{"compound": "the reaction MoF5(g) + 5/3 (CH3)3CNH2(g) → Mo(s) + 5/3 CH3C(CH2)CH3(g) + 5/6 N2(g) + 5 HF(g)", "method": "r²SCAN+rVV10//rev-vdW-DF2", "remark": "this method missed its lab check, putting depositions too far uphill", "electronic reaction energy [eV]": 3.79, "reaction free energy with each gas at 1 bar (200 °C) [eV]": 0.28, "reaction free energy with each gas at 1 bar (300 °C) [eV]": -0.38, "reaction free energy with each gas at 1 bar (400 °C) [eV]": -1.04}